First-principles data

monoclinic AgAu2Cu2Pd2 (C2/m), V_Au⁰ defect, 28-atom supercell by HSE06 hybrid DFT => D(E) averaged from about 0.4 eV below to about 0.4 eV above EF 0.221 states/eV per atom
tetragonal BiY5Zn2 (I4/mcm), Zr_Y defect (14-fold site), substituted fraction x = 1/20 by DFT-LDA => D(E) averaged from about 0.4 eV below to about 0.4 eV above EF 1.031 states/eV per atom
monoclinic N5O2Zr5 (C2/m), V_N⁰ defect (5-fold site), 36-atom supercell by MGGAC (remark: doubtful: the average over energy may be far from the value at the Fermi level itself, and can even change the other way) => D(E) averaged from about 0.4 eV below to about 0.4 eV above EF 0.123 states/eV per atom
trigonal Ba3BiO9Sc2 (P-3m1), Sr_Ba defect (site 2 of 2), substituted fraction x = 1/6 by HSE06 hybrid DFT (remark: doubtful) => D(E) averaged from about 0.4 eV below to about 0.4 eV above EF 0.466 states/eV per atom
D019 Ir3Mo by HISS => D(E) averaged from about 0.4 eV below to about 0.4 eV above EF 0.440 states/eV per atom
6R-tantalum disulphide by HSE06+D3(BJ) => D(E) averaged from about 0.4 eV below to about 0.4 eV above EF 0.442 states/eV per atom
tetragonal Rh2SnTi (I4/mmm), Sn_Ti⁰ defect, 32-atom supercell by HSE06 hybrid DFT (remark: doubtful: the average over energy may be far from the value at the Fermi level itself, and can even change the other way) => D(E) averaged from about 0.4 eV below to about 0.4 eV above EF 0.279 states/eV per atom
monoclinic Co8NbTi3 (Cm), Ta_Ti defect (next to 12 Co and 4 Ti), substituted fraction x = 1/9 by HSE06 hybrid DFT (remark: doubtful: the cells may differ in a second way, such as a distortion that only some of them made, so their differences needn't come from the stated change) => D(E) averaged from about 0.4 eV below to about 0.4 eV above EF 0.882 states/eV per atom
fluorite-type PtSn2 (Fm-3m), Lu_Sn defect, substituted fraction x = 1/16 by HSE06 hybrid DFT => D(E) averaged from about 0.4 eV below to about 0.4 eV above EF 0.281 states/eV per atom
tetragonal In2NiTe4 (I-4) by HSE06 hybrid DFT => D(E) averaged from about 0.4 eV below to about 0.4 eV above EF 0.567 states/eV per atom
MoSi2-type PdTi2, Pt_Ti defect, substituted fraction x = 1/18 by DFT-LDA => D(E) averaged from about 0.4 eV below to about 0.4 eV above EF 0.924 states/eV per atom
rhombohedral In3Te4Y (R-3m) by HSEsol => D(E) averaged from about 0.4 eV below to about 0.4 eV above EF 0.222 states/eV per atom
monoclinic CoGe2ScZr (C2/m) by DFT (PBEsol) => D(E) averaged from about 0.4 eV below to about 0.4 eV above EF 0.619 states/eV per atom, Voigt–Reuss–Hill shear modulus 82.14 GPa, E_VRH 206.0 GPa, Poisson's ratio (Hill) 0.254
tetragonal HfNTa2 (P4/nmm) by DFT (PBEsol) => D(E) averaged from about 0.4 eV below to about 0.4 eV above EF 0.667 states/eV per atom
tetragonal Co3Ta (I4/mmm) by HSE06 hybrid DFT => D(E) averaged from about 0.4 eV below to about 0.4 eV above EF 0.352 states/eV per atom, spin polarization ratio near the Fermi energy -31.79 %, maximum local spin moment 1.733 μ_B
cubic Ir2O7Sc2 (Fd-3m) by HSEsol => D(E) averaged from about 0.4 eV below to about 0.4 eV above EF 0.370 states/eV per atom
rhombohedral Ge3La8Se5 (R-3m), V_Se⁰ defect (site 3 of 3), 32-atom supercell by MS1 => D(E) averaged from about 0.4 eV below to about 0.4 eV above EF 0.398 states/eV per atom
ScCu4Al (F-43m), Si substituting for Al, 1 in 4 by DFT (PBEsol) => D(E) averaged from about 0.4 eV below to about 0.4 eV above EF 0.281 states/eV per atom
tetragonal FeGeMn2 (P4/mmm) by r2SCAN meta-GGA (remark: doubtful: it relaxed to a cell whose proportions differ from the given one's by over 8%) => D(E) averaged from about 0.4 eV below to about 0.4 eV above EF 0.585 states/eV per atom, spin polarization ratio near the Fermi energy -16.48 %, maximum local spin moment 3.124 μ_B
rhombohedral N8Sc3Zr5 (R-3m) by r2SCAN+SOC => D(E) averaged from about 0.4 eV below to about 0.4 eV above EF 0.266 states/eV per atom
triclinic Ga5Rh2 (P-1), Rh_Ga⁰ defect (12-fold site), 28-atom supercell by r2SCAN meta-GGA => D(E) averaged from about 0.4 eV below to about 0.4 eV above EF 0.257 states/eV per atom
trigonal S2TaTe2Zr (P3m1), V_Te⁰ defect (next to 3 Ta), 24-atom supercell by rVV10 => D(E) averaged from about 0.4 eV below to about 0.4 eV above EF 0.449 states/eV per atom
orthorhombic CoCuPtTi (Pmmm) by DFT (PBEsol) => D(E) averaged from about 0.4 eV below to about 0.4 eV above EF 0.425 states/eV per atom
monoclinic Mo8NbW2 (C2/m), C_i⁰ defect, 33-atom supercell by r2SCAN meta-GGA => D(E) averaged from about 0.4 eV below to about 0.4 eV above EF 0.549 states/eV per atom
LaCu2Zn2 (I4/mmm) by DFT (PBEsol) => D(E) averaged from about 0.4 eV below to about 0.4 eV above EF 0.636 states/eV per atom
hexagonal NiSiTi (P-62m), Ge_Si defect (next to 3 Ni and 6 Ti), substituted fraction x = 1/9 by HSE12s => D(E) averaged from about 0.4 eV below to about 0.4 eV above EF 0.381 states/eV per atom
tetragonal As2Si2TaV (P4mm), W_V defect, substituted fraction x = 1/4 by r2SCAN meta-GGA => D(E) averaged from about 0.4 eV below to about 0.4 eV above EF 0.244 states/eV per atom
AlB2-type niobium diboride (P6/mmm), V_B⁰ defect, 24-atom supercell by optB88-vdW => D(E) averaged from about 0.4 eV below to about 0.4 eV above EF 0.294 states/eV per atom
tetragonal AuPt6Rh (P4/mmm), Hg_Au defect, substituted fraction x = 1/4 by r2SCAN meta-GGA => D(E) averaged from about 0.4 eV below to about 0.4 eV above EF 1.379 states/eV per atom
tetragonal BaGeIrSn (P4/nmm), Pt_Ir defect, substituted fraction x = 1/8 by DFT (PBEsol) => D(E) averaged from about 0.4 eV below to about 0.4 eV above EF 0.506 states/eV per atom
tetragonal Mo2TaTi (P4/mmm) by HSE06 hybrid DFT => D(E) averaged from about 0.4 eV below to about 0.4 eV above EF 1.041 states/eV per atom
rhombohedral O2ScSn (R-3m) by r2SCAN+SOC => D(E) averaged from about 0.4 eV below to about 0.4 eV above EF 0.120 states/eV per atom